α-cristobalite SiO2(101) with 4.9 single silanols per nm², reaction O-Ge(OMe)3* + Sb(SiMe3)3 → O-Ge(OMe)2(Sb(SiMe3)2)* + SiMe3(OMe) (ligand swap with a co-reactant; following O-H* + Ge(OMe)4 → O-Ge(OMe)3* + MeOH; the grafted Ge is bonded to one O of the surface), 1.63 nm² cell | r2SCAN+rVV10 (remark: not checked against measurements) | activation barrier (from the adsorbed state) 0.74 eV | transition-state energy (relative to the separated reactants) -0.01 eV | reverse barrier (from the adsorbed products) 1.78 eV | overall barrier (largest rise from any state to a later one, desorption included) 0.74 eV
(100) surface of Si₀.₅Ge₀.₅ in the 2×1 reconstruction with one Cl at each end of every dimer, etch step (*Si)SiCl3 + HCl(g) → *SiH + SiCl4(g) (HCl breaking the last Si-Si back bond; once the site has reacted with 2 HCl), 1.22 nm² cell, at the silicon atom that initially has bonds of 2.04, 2.04 and 2.04 Å to chlorine and 2.38 Å to silicon and loses the 2.38 Å bond | RPBE//r2SCAN+rVV10 (remark: r2SCAN+rVV10 missed its lab check on barriers; a higher saddle may lie on the way; a lower path may exist; includes the strain of a crowded layer; one random arrangement of the alloy) | activation barrier (from the adsorbed state) 2.20 eV | transition-state energy (relative to the separated reactants) 2.27 eV | overall barrier (largest rise from any state to a later one, desorption included) 2.27 eV
beta-Si₃N₄ (0001) surface, 6.0 NH₂/nm² + 6.0 NH/nm², reaction N-H* + Mn(iPr-amd)2 → N-Mn(iPr-amd)* + HiPr-amd (first ligand exchange; iPr-amd = N,N'-diisopropylacetamidinato), periodic surface cell, 1.50 nm² | ωB97M-V//r2SCAN+rVV10 (remark: r2SCAN+rVV10 missed its lab check on barriers; a higher saddle may lie on the way) | activation barrier (from the adsorbed state) 0.53 eV | transition-state energy (relative to the separated reactants) -0.75 eV | reverse barrier (from the adsorbed products) 0.24 eV | overall barrier (largest rise from any state to a later one, desorption included) 1.39 eV
Ge(111), with one H on each top Ge atom, etch step (*Ge)GeCl3 → *GeCl + GeCl2(g) (GeCl2 leaving; once the site has reacted with 2 HCl), 1.25 nm² cell | HSE06-D3(BJ)//r2SCAN+rVV10 with a ωB97M-V cluster correction (remark: r2SCAN+rVV10 missed its lab check on barriers) | activation barrier 0.94 eV | overall barrier (largest rise from any state to a later one, desorption included) 0.94 eV
Si(110), with one H on each top Si atom, etch step (*Si)(*SiH)Si(OH)2 + H2O(g) + H2O(g) → (*Si)Si(OH)3 + *SiH2 + H2O(g) (H2O breaking the Si-Si chain bond, with a second H2O as the proton's relay; once the site has reacted with 1 H2O), 1.25 nm² cell | r2SCAN+rVV10 (remark: this method missed its lab check on barriers) | activation barrier (from the adsorbed state) 1.86 eV | transition-state energy (relative to the separated reactants) 0.84 eV | reverse barrier (from the adsorbed products) 1.34 eV
InP(110) clean surface, reaction WF6 → WF5* + F* (dissociative adsorption), periodic surface cell, 1.47 nm² | HSE06-D3(BJ)//r2SCAN+rVV10 (remark: r2SCAN+rVV10 missed its lab check on barriers) | activation barrier (from the adsorbed state) 0.79 eV | transition-state energy (relative to the separated reactants) -0.07 eV | reverse barrier 0.42 eV | overall barrier (largest rise from any state to a later one) 0.79 eV
amorphous phase of WO₃, reaction W-O + HCl → W-Cl + H-O of one molecule with one W-O bond, at the bond with the most stable TS found | r2SCAN+rVV10 (remark: barely checked against measurements; a learned potential made the glass; its cells are open ones, with large voids; probably about 0.2 eV too low, to judge by coupled cluster on molecules; the search is unsure in glasses with a metal; the molecule may have easier ways to react; the attacked bond doesn't fully break) | activation barrier (from the molecule's lowest state beside the bond) 0.20 eV
amorphous ZnSnO3, reaction Zn-O + H2O → Zn-OH + H-O of one molecule with one Zn-O bond, at the bond with the lowest transition state found | PBE0-D3(BJ) on r2SCAN+rVV10 geometries (remark: barely checked against measurements; a learned potential made the glass; probably about 0.2 eV too low, to judge by coupled cluster on molecules; the search is unsure in glasses with a metal) | activation barrier (from the molecule's lowest state beside the bond) 0.48 eV